Simulation summary

compound; system; functional; remark; result
Ge-Ge bond of the germanium cluster model GeH(OH)₂-GeH₃ undergoing oxidation by H₂O₂ plus NH₃ in aqueous solution; 3 additional explicit water molecules, 1 M preassociated etchant, stepwise oxidation; r2SCAN-D4/SMD//B3LYP-D4; "this method missed its lab check; the change with temperature is unreliable; ωB97M-V's barriers for Ge and SiGe are far above those from measured etch rates"; log10 of the reaction rate per bond in 1/s from the Eyring equation at 80 °C with the preassociated etchant complex at 1 M 2.9
neutral Si–N hydrolysis of SiF₃-NHSiH₃ (Si3N4 cluster model) in water; associative reaction in pure water with 4 more waters included explicitly; ωB97M-V/C-PCM//B3LYP-D4; "this method missed its lab check; the change with temperature is unreliable; rough, as its top isn't a saddle; ωB97M-V's Si-N barriers are far below those from measured etch rates"; "base-10 logarithm of the per-bond Eyring rate (s⁻¹) in neat water at 80 °C 6.9; base-10 logarithm of the per-bond Eyring rate (s⁻¹) in neat water at 160 °C 6.4"
the aqueous cleavage of the Si-Br bond of Si(SiH3)3-Br (a cluster model of silicon after a halogen's etch) by OH⁻; no further explicit waters, etchant at 1 mol/L, direct path with no adduct; LC-ωPBE-D3(BJ)/SMD//B3LYP-D4; "this method missed its lab check; the change with temperature is unreliable; rough, as its top isn't a saddle; with so few waters the barrier may be far off"; log10 of the Eyring rate constant per bond (s⁻¹) at 80 °C and 1 M etchant 8.7
the aqueous cleavage of the Al-O bond of Al(OH)2(H2O)-OSi(OH)3 (a cluster model of a silicate of Al) by acid hydrolysis with H3O⁺; 3 further explicit waters, etchant at 1 mol/L, hydrolysis; DLPNO-CCSD(T)/CBS//B3LYP-D4 plus ωB97M-V/SMD solvation; "this method missed its lab check; the change with temperature is unreliable; the metal has fewer neighbors than in many solids, so may react far more easily than its film; the metal may hold too few waters; ωB97M-V's barriers on metals are below measured ones; forms with a further bridge, which can be much lower, were left out"; log10 of the Eyring rate constant per bond (s⁻¹) at 80 °C and 1 M etchant 5.6
wet-chemical oxidation of the Ge-H bond in a GeH(SiH₃)₂-H cluster representing SiGe by aqueous HO₂⁻; 3 additional explicit water molecules, 1 M etchant, single-step oxidation; ωB97M-V/C-PCM//B3LYP-D4; "this method missed its lab check; the change with temperature is unreliable; probably too high, as this functional overestimates saddles with a long O-O bond; ωB97M-V's barriers for Ge and SiGe are far above those from measured etch rates"; log10 of the Eyring rate constant per bond (s⁻¹) at 80 °C and 1 M etchant -9.4
wet etching of the Si-N bond in SiF₂-NH of the ring cluster SiF₂NH(SiH₂NH)₃ (silicon nitride model) by HF and H₃O⁺; microsolvated by 3 additional H2O, c(preassociated etchant) = 1 mol/L, associative path; r2SCAN-D4/SMD//B3LYP-D4; "this method missed its lab check; the change with temperature is unreliable; another path, with a much lower barrier, may be taken instead; ωB97M-V's Si-N barriers are far below those from measured etch rates"; log10 of the reaction rate per bond in 1/s from the Eyring equation at 80 °C with the preassociated etchant complex at 1 M 6.4
Si(SiH₃)₂(OH)-H + HF + H₃O⁺ (aq), Si-H bond cleavage (Si cluster); microsolvated by 3 additional H2O, c(preassociated etchant) = 1 mol/L, associative path; r2SCAN-D4/SMD//B3LYP-D4; "this method missed its lab check; the change with temperature is unreliable"; log10 of the reaction rate per bond in 1/s from the Eyring equation at 80 °C with the preassociated etchant complex at 1 M 3.5
the aqueous cleavage of the Si-O bond of SiF3-OSiH3 (a cluster model of SiO2) by F⁻; 3 further explicit waters, etchant at 1 mol/L, associative path; PBE0-D3(BJ)/SMD//B3LYP-D4; "this method missed its lab check; the change with temperature is unreliable"; log10 of the Eyring rate constant per bond (s⁻¹) at 80 °C and 1 M etchant 6.8
the aqueous cleavage of the Si-N bond of Si(NHSiH3)2(NH2)-NH2 (a cluster model of silicon nitride) by F⁻ with NH4⁺; 3 further explicit waters, etchant at 1 mol/L, its parts already together, associative path; ωB97M-V/C-PCM//B3LYP-D4; "this method missed its lab check; the change with temperature is unreliable; ωB97M-V's Si-N barriers are far below those from measured etch rates"; log10 of the reaction rate per bond in 1/s from the Eyring equation at 80 °C with the preassociated etchant complex at 1 M 3.4
oxidation of Si(GeH₃)(SiH₃)(OH)–GeH₃ (SiGe model cluster) at the Si–Ge bond by CH3COOOH(aq); stepwise oxidation mechanism, 3 additional explicit waters, etchant concentration 1 mol/L; LC-ωPBE-D3(BJ)/SMD//B3LYP-D4; "this method missed its lab check; the change with temperature is unreliable; ωB97M-V's barriers for Ge and SiGe are far above those from measured etch rates"; log10 of the Eyring rate constant per bond (s⁻¹) at 80 °C and 1 M etchant -4.6
H₃PO₄-promoted hydrolytic Si-H bond rupture in the Si(GeH₃)₃-H cluster of SiGe in water; 3 extra explicit H2O, [etchant] = 1 M, direct route, no adduct; LC-ωPBE-D3(BJ)/SMD//B3LYP-D4; "this method missed its lab check; the change with temperature is unreliable"; "log10 of the Eyring rate constant per bond (s⁻¹) at 80 °C and 1 M etchant -9.9; log10 of the Eyring rate constant per bond (s⁻¹) at 160 °C and 1 M etchant -7.7"
Si cluster model Si(SiH₃)₃-H undergoing Si-H oxidation by aqueous HO₂⁻; stepwise oxidation mechanism, 2 additional explicit waters, etchant concentration 1 mol/L; DLPNO-CCSD(T)/CBS//B3LYP-D4 plus ωB97M-V/SMD solvation; "this method missed its lab check; the change with temperature is unreliable"; log10 of the Eyring rate constant per bond (s⁻¹) at 80 °C and 1 M etchant -0.9
the aqueous cleavage of the Si-N bond of Si(NHSiH3)2(NH2)-NH2 (a cluster model of silicon nitride) by water (helped by H3PO4); 3 further explicit waters, etchant at 1 mol/L, associative path; PBE0-D3(BJ)/SMD//B3LYP-D4; "this method missed its lab check; the change with temperature is unreliable; another of the molecules may react from a side branch more easily; ωB97M-V's Si-N barriers are far below those from measured etch rates"; "log10 of the Eyring rate constant per bond (s⁻¹) at 80 °C and 1 M etchant 5.1; log10 of the Eyring rate constant per bond (s⁻¹) at 160 °C and 1 M etchant 6.4"
Si-Si oxidation in the Si(SiH₃)(OH)₂-SiH₃ silicon cluster model by H₂O₂(aq); stepwise oxidation mechanism, 2 additional explicit waters, etchant concentration 1 mol/L; ωB97M-V/C-PCM//B3LYP-D4; "this method missed its lab check; the change with temperature is unreliable"; log10 of the Eyring rate constant per bond (s⁻¹) at 80 °C and 1 M etchant -2.2
aqueous cleavage of the Ge-Ge bond of GeH3-GeH3 (a cluster model of germanium) by acid hydrolysis with H3O⁺; 3 extra explicit H2O, [etchant] = 1 M, direct route, no adduct; r2SCAN-D4/SMD//B3LYP-D4; "this method missed its lab check; the change with temperature is unreliable; ωB97M-V's barriers for Ge and SiGe are far above those from measured etch rates"; "log10 of the Eyring rate constant per bond (s⁻¹) at 80 °C and 1 M etchant -15.0; log10 of the Eyring rate constant per bond (s⁻¹) at 160 °C and 1 M etchant -11.3"
Si–N bond-breaking reaction between OH⁻ and a cluster mimicking silicon nitride (Si(NH₂)₃-NH₂) under aqueous conditions; with 4 extra explicit water molecules and 1 M etchant, via an associative route; ωB97M-V/C-PCM//B3LYP-D4; "this method missed its lab check; the change with temperature is unreliable; ωB97M-V's Si-N barriers are far below those from measured etch rates"; log10 of the Eyring rate constant per bond (s⁻¹) at 80 °C and 1 M etchant 0.9